Formula & Symmetry & Case & Method & Remark & Result & observed \\
\hline
rutile RuO2 & - & neutral ruthenium-site vacancy, +1% biaxial strain in the (001) plane, 24-atom supercell & BLYP & - & density of states within about 0.4 eV of the Fermi energy 0.537 states/eV per atom & - \\
MgHfRe2Fe2 & Pm, #6 & neutral iron-site vacancy (site 1 of 3), 36-atom supercell & DFT (PBEsol) & - & density of states within about 0.4 eV of the Fermi energy 0.910 states/eV per atom; spin polarisation near the Fermi level -3.91 %; net μ_spin per cell 9.6 μB; highest spin magnetic moment among all atomic sites 1.245 μB & - \\
Ga6Se3Te2S & - & neutral selenium-site vacancy (site 2 of 2) in a sheet, 36 atoms per supercell, pure elements as reference & WC & doubtful: it includes the strain energy of another functional's geometry & formation energy 2.88 eV & - \\
C54 TiSi2(010) surface & - & 8.2 Å slab & DFT (PBEsol) & - & mean nearest-neighbor separation 2.492 Å; extent of the slab's atomic coordinates along the surface normal 7.079 Å; minimum atomic pair distance r_min 2.481 Å & - \\
wurtzite ZnS(11-20) surface & - & 3.8 Å slab & HSE06@PBE & - & theoretical smallest valence-to-conduction band gap at the same k-point 4.234 eV & bulk ZnS (2H, P63mc): band gap = 3.91 eV (2 K, gap at Gamma) \\
ordered Sn0.5Si0.5O2 & Cmmm, #65 & aluminum on the tin site, +1% biaxial strain in the (001) plane ({001} in the parent tetragonal cell), 1/4 doping & DFT (PBEsol) & - & theoretical largest eigenvalue gap in the neighborhood of the Fermi level 2.500 eV; theoretical occupied-unoccupied gap 0.000 eV & - \\
Ca2Pd2Ge & Fdd2 & (100) surface, 4.9 Å film & DFT (PBE) & - & vacuum work function 3.39 eV & - \\
anatase TiO2(100) surface & I41/amd, #141 & 3.8 Å slab & DFT (PBEsol) & - & theoretical smallest valence-to-conduction band gap at the same k-point 3.017 eV & bulk TiO2 (anatase, I41/amd): smallest direct gap = 3.5 eV \\